α′-Ga2S3 in Cc, Ga(S) center, site 4a: 0.2 0.09 0.63
functional: r2SCAN with HSE06 band edges
remark: further charges may be stable
PL band width W(300 K) for hole capture by the 0 state: 0.40 eV

Ni2GeO4 in Fd-3m, (111) surface, ending in half a plane of Ni over 4 O, from the bulk band edges
functional: r2SCAN+U
ionization energy: 4.86 eV